DFT results

| Formula | System | Method | Remark | ΔE$_{seg}$,FS from substitutional bulk Mo, minimum-energy site on either fracture surface, negative if bound [eV] |
|---|---|---|---|---|
| Ag at the Σ3 (110) twist grain boundary in bcc Mo | one solute atom per 0.84 nm² | r2SCAN | not checked against measurements | -1.90 |